Calculated properties

amorphous Ga2O3, Ga atom (neighbours O at 1.89, 1.99, 2.01 and 2.02 Å; nearest metal Ga at 3.10 Å; 2.43 Å from the defect) with the most spin in its sphere at an O vacancy holding two H (charge +1; as one H on metal and a hydroxyl; the missing O was bonded to 3 Ga; nearest metals Ga at 1.9 Å, Ga at 1.9 Å, Ga at 2.5 Å, Ga at 3.3 Å and Ga at 3.5 Å)
functional: LAK on r2SCAN geometries
remark: a learned potential made the glass; this form is never the stable one in HSE06
net s spin on the atom (in its PAW sphere): 0.192 electrons
net p spin on the atom (in its PAW sphere): 0.094 electrons
net d spin on the atom (in its PAW sphere): 0.006 electrons

amorphous InGaZnO$_4$ cooled from the melt at 3 K/ps, Zn atom (neighbours O at 1.92, 1.96, 1.99 and 2.20 Å; H at 1.68 Å; nearest metal Ga at 2.99 Å; 1.68 Å from the defect) at interstitial H (charge 0; as H on metal; nearest metals Zn at 1.7 Å, Ga at 2.1 Å, Ga at 2.6 Å, In at 2.9 Å and In at 3.3 Å)
functional: HSE06 on r2SCAN geometries
remark: a learned potential made the glass; the structure isn't a minimum in HSE06; this form is never the stable one in HSE06
net s spin on the atom (in its PAW sphere): -0.013 electrons
net p spin on the atom (in its PAW sphere): -0.001 electrons
net d spin on the atom (in its PAW sphere): 0.093 electrons

amorphous phase of In-Ga-Zn-O with 1:3:2 cation stoichiometry, O atom (neighbours Ga at 1.82 Å (which has 3 O), Ga at 1.87 Å (4 O), Zn at 1.96 Å (4 O); 2.89 Å from the defect) at an O vacancy (charge +1; the missing O was bonded to 3 Ga; nearest metals Ga at 1.7 Å, Ga at 1.9 Å, Ga at 2.2 Å, Ga at 3.4 Å and Ga at 3.5 Å)
functional: DFT-r2SCAN
remark: a learned potential made the glass; this form is never the stable one in HSE06
net s spin on the atom (in its PAW sphere): 0.004 electrons
net p spin on the atom (in its PAW sphere): 0.058 electrons

amorphous phase of In-Ga-Zn-O with 2:1:3 cation stoichiometry, O atom (neighbours Ga at 1.86 Å (which has 3 O), Zn at 1.97 Å (4 O), In at 2.15 Å (5 O); 2.86 Å from the defect) at an O vacancy (charge +1; the missing O was bonded to 1 Ga and 2 Zn; nearest metals Ga at 1.7 Å, Zn at 2.0 Å, Zn at 2.1 Å, Zn at 3.0 Å and Ga at 3.5 Å)
functional: HSE06 on r2SCAN geometries
remark: a learned potential made the glass; this form is never the stable one in HSE06
net s spin on the atom (in its PAW sphere): 0.005 electrons
net p spin on the atom (in its PAW sphere): 0.048 electrons

a-InGaO (In:Ga = 1:5), Ga atom (neighbours O at 1.82, 1.84 and 1.86 Å; nearest metal Ga at 3.00 Å; 1.66 Å from the defect) with the most spin in its sphere at an O vacancy (charge +1; the missing O was bonded to 1 In and 2 Ga; nearest metals Ga at 1.7 Å, In at 1.9 Å, Ga at 2.3 Å, Ga at 3.2 Å and Ga at 3.4 Å)
functional: DFT-r2SCAN
remark: a learned potential made the glass; this form is never the stable one in HSE06
net s spin on the atom (in its PAW sphere): 0.075 electrons
net p spin on the atom (in its PAW sphere): 0.094 electrons
net d spin on the atom (in its PAW sphere): 0.015 electrons

a-GaZnO (Ga:Zn = 1:2), Ga atom (neighbours O at 1.83, 1.87 and 1.88 Å; H at 1.65 Å; nearest metal Zn at 2.83 Å; 1.65 Å from the defect) at an O vacancy holding one H (charge 0; as H on metal; the missing O was bonded to 1 Ga and 3 Zn; nearest metals Ga at 1.8 Å, Zn at 2.1 Å, Zn at 2.2 Å, Zn at 3.0 Å and Ga at 3.3 Å)
functional: HSE06 on r2SCAN geometries
remark: a learned potential made the glass; this form is never the stable one in HSE06
net s spin on the atom (in its PAW sphere): 0.004 electrons
net p spin on the atom (in its PAW sphere): 0.007 electrons
net d spin on the atom (in its PAW sphere): 0.001 electrons

a-InGaO (In:Ga = 1:1), O atom (neighbours In at 2.16 Å (which has 5 O), In at 2.17 Å (4 O), In at 2.31 Å (6 O), In at 2.48 Å (6 O); 2.54 Å from the defect) at an O vacancy (charge +1; the missing O was bonded to 3 In; nearest metals In at 2.0 Å, In at 2.0 Å, In at 2.4 Å, Ga at 3.2 Å and In at 3.5 Å)
functional: LAK on r2SCAN geometries
remark: a learned potential made the glass; this form is never the stable one in HSE06
net s spin on the atom (in its PAW sphere): 0.008 electrons
net p spin on the atom (in its PAW sphere): 0.052 electrons

a-InGaO (In:Ga = 2:1), In atom (neighbours O at 2.11, 2.13, 2.17, 2.22 and 2.24 Å; nearest metal Ga at 3.10 Å; 4.09 Å from the defect) at an O vacancy (charge +1; the missing O was bonded to 2 In and 2 Ga; nearest metals In at 1.8 Å, Ga at 2.0 Å, In at 2.3 Å, Ga at 2.8 Å and Ga at 3.4 Å)
functional: LAK on r2SCAN geometries
remark: a learned potential made the glass; it may ionize in a larger cell; this form is never the stable one in HSE06
net s spin on the atom (in its PAW sphere): 0.006 electrons
net p spin on the atom (in its PAW sphere): 0.001 electrons
net d spin on the atom (in its PAW sphere): 0.000 electrons

a-GaZnO (Ga:Zn = 1:1), Ga atom (neighbours O at 1.86, 1.88, 2.01 and 2.14 Å; H at 1.59 Å; nearest metal Ga at 2.86 Å; 1.59 Å from the defect) at an O vacancy holding one H (charge 0; as H on metal; the missing O was bonded to 2 Ga and 1 Zn; nearest metals Ga at 1.9 Å, Ga at 1.9 Å, Zn at 2.0 Å, Ga at 3.6 Å and Ga at 3.6 Å)
functional: HSE06 on r2SCAN geometries
remark: a learned potential made the glass; it may ionize in a larger cell; this form is never the stable one in HSE06
net s spin on the atom (in its PAW sphere): 0.028 electrons
net p spin on the atom (in its PAW sphere): 0.024 electrons
net d spin on the atom (in its PAW sphere): 0.003 electrons

a-GaZnO (Ga:Zn = 5:1), Ga atom (neighbours O at 1.84, 1.86, 1.87 and 1.95 Å; nearest metal Ga at 2.96 Å; 3.73 Å from the defect) at an O vacancy (charge +1; the missing O was bonded to 3 Ga; nearest metals Ga at 1.7 Å, Ga at 1.8 Å, Ga at 2.3 Å, Ga at 3.4 Å and Ga at 3.4 Å)
functional: LAK on r2SCAN geometries
remark: a learned potential made the glass; this form is never the stable one in HSE06
net s spin on the atom (in its PAW sphere): 0.002 electrons
net p spin on the atom (in its PAW sphere): 0.002 electrons
net d spin on the atom (in its PAW sphere): 0.001 electrons

amorphous In-Ga-Zn oxide (In:Ga:Zn = 10:1:1), In atom (neighbours O at 2.04, 2.05, 2.09 and 2.24 Å; nearest metal Zn at 2.98 Å; 2.43 Å from the defect) at an O vacancy (charge +1; the missing O was bonded to 4 In; nearest metals In at 2.2 Å, In at 2.3 Å, In at 2.4 Å and In at 2.7 Å)
functional: HSE06 on r2SCAN geometries
remark: a learned potential made the glass; it may ionize in a larger cell; this form is never the stable one in HSE06
net s spin on the atom (in its PAW sphere): 0.010 electrons
net p spin on the atom (in its PAW sphere): 0.000 electrons
net d spin on the atom (in its PAW sphere): 0.000 electrons

amorphous phase of In-Ga-Zn-O with 1:4:1 cation stoichiometry, Ga atom (neighbours O at 1.79, 1.88 and 1.92 Å; nearest metal In at 3.12 Å; 1.79 Å from the defect) with the most spin in its sphere at an O vacancy (charge +1; the missing O was bonded to 1 In and 2 Ga; nearest metals In at 1.4 Å, Ga at 1.8 Å, Ga at 3.2 Å, Ga at 3.3 Å and Ga at 3.4 Å)
functional: LAK on r2SCAN geometries
remark: a learned potential made the glass; this form is never the stable one in HSE06
net s spin on the atom (in its PAW sphere): 0.057 electrons
net p spin on the atom (in its PAW sphere): 0.076 electrons
net d spin on the atom (in its PAW sphere): 0.012 electrons

amorphous phase of In-Ga-Zn-O with 1:3:6 cation stoichiometry, In atom (neighbours O at 2.02, 2.03, 2.08 and 2.12 Å; nearest metal Zn at 3.11 Å; 2.03 Å from the defect) at an O vacancy (charge +1; the missing O was bonded to 1 In, 1 Ga and 2 Zn; nearest metals Ga at 1.8 Å, In at 2.0 Å, Zn at 2.1 Å, Zn at 2.1 Å and Zn at 3.5 Å)
functional: DFT-r2SCAN
remark: a learned potential made the glass; this form is never the stable one in HSE06
net s spin on the atom (in its PAW sphere): 0.009 electrons
net p spin on the atom (in its PAW sphere): 0.008 electrons
net d spin on the atom (in its PAW sphere): 0.007 electrons

a-InGaO (In:Ga = 1:2), In atom (neighbours O at 2.12, 2.13, 2.18, 2.21, 2.29 and 2.39 Å; nearest metal Ga at 3.25 Å; 4.34 Å from the defect) at interstitial H (charge 0; as H on metal; nearest metals Ga at 2.1 Å, Ga at 2.5 Å, In at 2.5 Å, Ga at 2.6 Å and Ga at 3.1 Å)
functional: HSE06 on r2SCAN geometries
remark: a learned potential made the glass; this form is never the stable one in HSE06
net s spin on the atom (in its PAW sphere): 0.001 electrons
net p spin on the atom (in its PAW sphere): 0.002 electrons
net d spin on the atom (in its PAW sphere): 0.001 electrons

amorphous phase of In-Ga-Zn-O with 1:1:2 cation stoichiometry, Zn atom (neighbours O at 1.90, 1.98, 1.98 and 2.05 Å; nearest metal Zn at 2.93 Å; 2.38 Å from the defect) at interstitial H (charge 0; as H on metal; nearest metals Zn at 1.8 Å, Zn at 2.4 Å, Zn at 2.4 Å, Zn at 2.7 Å and Zn at 3.1 Å)
functional: DFT-r2SCAN
remark: a learned potential made the glass; this form is never the stable one in HSE06
net s spin on the atom (in its PAW sphere): -0.003 electrons
net p spin on the atom (in its PAW sphere): -0.003 electrons
net d spin on the atom (in its PAW sphere): 0.014 electrons

amorphous phase of In-Ga-Zn-O with 5:1:3 cation stoichiometry, Zn atom (neighbours O at 1.95, 1.98, 2.00 and 2.01 Å; H at 1.79 Å; nearest metal Ga at 2.84 Å; 1.79 Å from the defect) at interstitial H (charge 0; as H on metal; nearest metals Zn at 1.8 Å, In at 2.0 Å, In at 2.7 Å, Zn at 2.9 Å and Zn at 3.6 Å)
functional: LAK on r2SCAN geometries
remark: a learned potential made the glass; the structure isn't a minimum in HSE06; this form is never the stable one in HSE06
net s spin on the atom (in its PAW sphere): -0.013 electrons
net p spin on the atom (in its PAW sphere): -0.009 electrons
net d spin on the atom (in its PAW sphere): 0.088 electrons